formula & symmetry & method & remark & ΔH$_{mix}$ relative to YSc$_{3}$InN$_{5}$ (R3m) and YSc$_{3}$AlN$_{5}$ (R3m) [meV atom⁻¹] \\
\hline
monoclinic Y$_{2}$Sc$_{6}$AlInN$_{10}$ & No. 6 & HSE03 & doubtful: it includes the strain energy of another functional's geometry & 10.59 \\